Computed values

Boltzmann equation in PET-MAD, on a structure that the potential relaxed and DFT didn't gives KGa4AlSnP6 (P3m1, no. 156) (temperature: 300) a coherence fraction κC/κL at 300 K (MLIP, BTE) of 0.87 %, a four-phonon scattering rate normalized to the total rate for heat-carrying phonons at 300 K (BTE with MLP force constants) of 9.2 %, a thermal-conductivity-weighted median phonon mean free path at 300 K from the BTE with a machine-learning interatomic potential of 61.4 nm, a MLIP lattice thermal conductivity in the a direction at 300 K from the phonon BTE of 17.88 W/mK, a lattice thermal conductivity along the b axis at 300 K from the Boltzmann transport equation with a machine-learning potential of 17.88 W/mK and a c-axis lattice thermal conductivity at 300 K from the Boltzmann transport equation with a machine-learned potential of 3.46 W/mK.
Boltzmann equation in PET-MAD, on a structure that the potential relaxed and DFT didn't gives MgBeSe2 (I-42d) (temperature: 300) a coherence fraction κC/κL at 300 K (MLIP, BTE) of 0.80 %, a four-phonon scattering rate normalized to the total rate for heat-carrying phonons at 300 K (BTE with MLP force constants) of 8.2 %, a thermal-conductivity-weighted median phonon mean free path at 300 K from the BTE with a machine-learning interatomic potential of 110.9 nm, a MLIP lattice thermal conductivity in the a direction at 300 K from the phonon BTE of 20.94 W/mK, a lattice thermal conductivity along the b axis at 300 K from the Boltzmann transport equation with a machine-learning potential of 20.94 W/mK and a c-axis lattice thermal conductivity at 300 K from the Boltzmann transport equation with a machine-learned potential of 18.34 W/mK.
Boltzmann equation in PET-MAD, on a structure that the potential relaxed and DFT didn't gives RbCuGeSe3 (P4cc, no. 103) (temperature: 300) a coherence fraction κC/κL at 300 K (MLIP, BTE) of 40.26 %, a four-phonon scattering rate normalized to the total rate for heat-carrying phonons at 300 K (BTE with MLP force constants) of 12.8 %, a thermal-conductivity-weighted median phonon mean free path at 300 K from the BTE with a machine-learning interatomic potential of 5.8 nm, a MLIP lattice thermal conductivity in the a direction at 300 K from the phonon BTE of 0.37 W/mK, a lattice thermal conductivity along the b axis at 300 K from the Boltzmann transport equation with a machine-learning potential of 0.37 W/mK and a c-axis lattice thermal conductivity at 300 K from the Boltzmann transport equation with a machine-learned potential of 0.82 W/mK.
Boltzmann equation in PET-MAD, on a structure that the potential relaxed and DFT didn't gives Lu2GeSiO7 (Cm, no. 8) (temperature: 300) a coherence fraction κC/κL at 300 K (MLIP, BTE) of 6.59 %, a four-phonon scattering rate normalized to the total rate for heat-carrying phonons at 300 K (BTE with MLP force constants) of 23.3 %, a thermal-conductivity-weighted median phonon mean free path at 300 K from the BTE with a machine-learning interatomic potential of 32.5 nm, a MLIP lattice thermal conductivity in the a direction at 300 K from the phonon BTE of 3.80 W/mK, a lattice thermal conductivity along the b axis at 300 K from the Boltzmann transport equation with a machine-learning potential of 3.33 W/mK and a c-axis lattice thermal conductivity at 300 K from the Boltzmann transport equation with a machine-learned potential of 3.82 W/mK.